Compound  Space group  Functional  Remark  Largest atomic moment [μB]  Magnetisation [T]  Size of the spin polarisation at Fermi level [%]  Lead of parallel spins over the best other order [meV per magnetic atom]
Fe8NiRh7  Pm-3m  DFT-r2SCAN  -  3.39  1.89  83  48
KTiCd5  P4/nmm, #129  DFT-r2SCAN  the magnetic order is undecided  1.06  0.08  3  0.0